Calculated properties

TiPdSi2 (space group Pmn21), +1% uniaxial strain along [001]; GGA-PBEsol; longest center-to-vertex distance in the Si coordination polyhedron: 3.228 angstrom; average strain perpendicular to the loading direction: -0.303 %
ZrTiSi2 (space group Pmmm), at 6 GPa; GGA-PBE; longest center-to-vertex distance in the Si coordination polyhedron: 2.891 angstrom; relative volume variation: -4.776 %
Ti$_{2}$Ta$_{2}$Si$_{3}$Ge (space group Pmm2, orthorhombic), under biaxial strain of +2.4% in the (001) plane; GGA-PBEsol; longest center-to-vertex distance in the Si coordination polyhedron: 3.097 angstrom; strain along the (001) plane normal: -2.928 %
GeSiO4 (space group Cc), -1.6% biaxial strain in the (001) plane; GGA-PBE; longest center-to-vertex distance in the Si coordination polyhedron: 1.639 angstrom; strain along the (001) plane normal: 0.479 %
ZrTi$_{3}$Si$_{4}$ (space group Pm, monoclinic), under biaxial strain of +1.2% in the (100) plane; GGA-PBE; longest center-to-vertex distance in the Si coordination polyhedron: 2.883 angstrom; strain along the (100) plane normal: -0.615 %
SnSiO$_{4}$ (space group P2$_{1}$, monoclinic), under biaxial strain of +1% in the (001) plane; GGA-PBEsol; longest center-to-vertex distance in the Si coordination polyhedron: 1.642 angstrom; strain along the (001) plane normal: -0.529 %
Co$_{4}$Ni$_{4}$Si$_{3}$Ge (space group Pm, monoclinic), +1% [010] uniaxial strain; GGA-PBE; longest center-to-vertex distance in the Si coordination polyhedron: 2.744 angstrom; average strain perpendicular to the loading direction: -0.365 %
SnSi$_{2}$O$_{6}$ (space group C2, monoclinic), -1% [001] uniaxial strain; GGA-PBEsol; longest center-to-vertex distance in the Si coordination polyhedron: 1.639 angstrom; average strain perpendicular to the loading direction: 0.262 %
HfTiSi$_{4}$ (space group Amm2, orthorhombic); GGA-PBEsol; longest center-to-vertex distance in the Si coordination polyhedron: 2.770 angstrom
ZrTiSi$_{4}$ (space group Amm2, orthorhombic), under biaxial strain of +2% in the (001) plane; GGA-PBEsol; longest center-to-vertex distance in the Si coordination polyhedron: 3.070 angstrom; strain along the (001) plane normal: -1.455 %
Ni$_{4}$SiGe$_{3}$ (space group Pm, monoclinic), under biaxial strain of +1.6% in the (010) plane; GGA-PBE; longest center-to-vertex distance in the Si coordination polyhedron: 2.470 angstrom; strain along the (010) plane normal: -2.196 %
open-framework silicon (Si24), at 6 GPa; GGA-PBE; longest center-to-vertex distance in the Si coordination polyhedron: 2.356 angstrom; relative volume variation: -6.557 %
SnGe$_{2}$Si$_{3}$N$_{8}$ (space group Pm, monoclinic), at 15 GPa; r²SCAN; longest center-to-vertex distance in the Si coordination polyhedron: 1.767 angstrom; relative volume variation: -8.191 %
CoNi$_{3}$Si$_{4}$ (space group Pm, monoclinic), at 8 GPa; GGA-PBE; longest center-to-vertex distance in the Si coordination polyhedron: 2.626 angstrom; relative volume variation: -4.200 %
Mg$_{4}$SnGeSi$_{2}$O$_{12}$ (space group P1, triclinic), under biaxial strain of -1% in the (100) plane; GGA-PBEsol; longest center-to-vertex distance in the Si coordination polyhedron: 1.671 angstrom; strain along the (100) plane normal: 1.077 %
Si2GeSn (space group Cm), +0.5% uniaxial strain along [100]; GGA-PBEsol; longest center-to-vertex distance in the Si coordination polyhedron: 2.598 angstrom; average strain perpendicular to the loading direction: -0.147 %